Task: estimate the r2SCAN ΔSCF on r2SCAN+rVV10 geometries result for a surface Ti atom (bonded to H and 8 Si; level with the adsorbate-free surface's top heavy atom) beside intact adsorbed trisilylamine on clean (001)-oriented C54 TiSi2 surface (coverage 0.64 × 10¹⁴ cm⁻²) (remark: its lab check passed, but had no case like this; the thin slab distorts; the surface is metastable, as it has a lower form; its calibration, in a metal, may not carry over; at best metastable, as a reacted form is lower; a bond of the surface opens).
Answer: Ti 2p3/2 core-level binding energy relative to EF (calibrated against one experimental peak) 453.68 eV